Calculated properties

Q: What does BEEF-vdW give for a platinum-on-iridium substitution (Pt(Ir)) in Ir2Ni8Zn in C2/m, monoclinic (1/6 substitution) (remark: doubtful: it includes the strain energy of another functional's geometry)?
A: The ΔE_sub is -0.07 eV.

Q: What does DFT-HSE06 give for an aluminum-on-zinc substitution (Al(Zn)) in HfIr2Zn in Fm-3m, cubic (1/8 substitution) (remark: doubtful)?
A: The ΔE_sub is -0.99 eV.